First-principles data

* OH adsorbed on the bare (0001) facet of Co, 1.19 intact molecules per nm²: rev-vdW-DF2 shortest bond from adsorbate O to surface Co 1.99 Å